First-principles data

At the r2SCAN meta-GGA level, Ti₄SiC₂ [Cmcm, no. 63] shows a real part ε1 of the complex permittivity for 633 nm light of 9.9 and an ε2 at 633 nm of 16.